According to r²SCAN+rVV10, an In(001) (I4/mmm)/Ag2GeS3(110) (Cmc21) stack has a shortest distance across the interface of 2.58 angstrom and a dipole potential step across the interface of -1.06 eV.